Calculated properties

With r²SCAN+rVV10, we obtain for the (110) facet of chalcopyrite silver aluminium telluride (top layer Te, then AgAl, from the bulk band edges) an electron affinity χ of 3.67 eV.